DFT results

| Formula | Case | Theory | Remark | Result |
|---|---|---|---|---|
| low-density amorphous structure of InGaZnO4 at 4.75 grams per cubic centimetre | O atom (neighbours Zn at 1.91 Å (which has 3 O), In at 2.10 Å (5 O), In at 2.10 Å (4 O); 2.87 Å from the defect) at an O vacancy (charge 0; the missing O was bonded to 2 In, 1 Ga and 1 Zn; nearest metals Zn at 1.8 Å, Ga at 1.9 Å, In at 2.6 Å, In at 2.6 Å and Ga at 3.3 Å), 1 eV broadening, energies calibrated against the measured ZnO peak | r2SCAN with a full core hole | not checked against measurements; a learned potential made the glass | peak absorption cross section at the oxygen K edge (1st peak out of 4) 1.50 Mb; O K-edge absorption cross section at the 2nd of 4 peaks 0.55 Mb; O K-edge XANES peak cross-section (peak 3 of 4) 0.47 Mb; O K-edge XAS peak cross-section (peak 4 of 4) 0.57 Mb |
| amorphous InGaZnO_x (In/Ga/Zn molar ratio 3/2/1) | O atom (neighbours Ga at 1.88 Å (which has 4 O), Zn at 2.07 Å (4 O), In at 2.10 Å (4 O), Zn at 2.49 Å (5 O); 2.48 Å from the defect) at an O vacancy (charge +2; the missing O was bonded to 1 In, 1 Ga and 2 Zn; nearest metals In at 2.2 Å, Zn at 2.3 Å, Ga at 2.5 Å, Zn at 2.6 Å and In at 3.6 Å), 1 eV broadening, energies calibrated against the measured ZnO peak | LAK with a full core hole on r2SCAN geometries | not checked against measurements; a learned potential made the glass; includes a lasting rearrangement of the glass | peak absorption cross section at the oxygen K edge (1st peak out of 2) 1.31 Mb; O K-edge absorption cross section at the 2nd of 2 peaks 0.94 Mb |
| amorphous In-Ga oxide (In:Ga = 1:2) | O atom (neighbours Ga at 1.83 Å (which has 4 O), In at 2.10 Å (5 O), In at 2.26 Å (5 O)), defect-free, quenched sample 4, 1 eV broadening, energy scale calibrated to ZnO's measured peak | LAK with a full core hole on r2SCAN geometries | not checked against measurements; a learned potential made the glass | peak absorption cross section at the oxygen K edge (1st peak out of 3) 1.56 Mb; O K-edge absorption cross section at the 2nd of 3 peaks 0.93 Mb; O K-edge XANES peak cross-section (peak 3 of 3) 0.41 Mb |
| non-crystalline Ga-Zn oxide of metal composition Ga:Zn = 1:1 | O atom (neighbours Ga at 1.90 Å (which has 4 O), Zn at 1.98 Å (4 O), Zn at 1.99 Å (4 O), Zn at 2.03 Å (4 O)), undefected host, quenched structure no. 7, broadening width 1 eV, energies corrected to reproduce the experimental peak in ZnO | r2SCAN with a full core hole | not checked against measurements; a learned potential made the glass | peak absorption cross section at the oxygen K edge (1st peak out of 2) 1.31 Mb; O K-edge absorption cross section at the 2nd of 2 peaks 0.91 Mb |